KIn3Se4 (I422) (temperature: 300) was studied in Boltzmann equation in r2SCAN+rVV10, where its average phonon broadening relative to mode frequency at 300 K from the BTE with the r2SCAN functional equals 25.50 %.
ErFeC(103) (P42/mmc) was studied in r2SCAN, where its workfunction equals 3.39 eV.
TcGe (P213) was studied in r2SCAN, where its mass density equals 9.76 g/cm^3, its ΔE vs. competing phases equals 14 meV/atom, its cohesive energy of the solid equals 5.22 eV atom⁻¹ and its DOS at the Fermi level equals 0.76 per eV per atom.
Within r2SCAN+rVV10, Li4RuH6 (R-3c) is found to have a net magnetic moment μ of 0.00 μB/atom.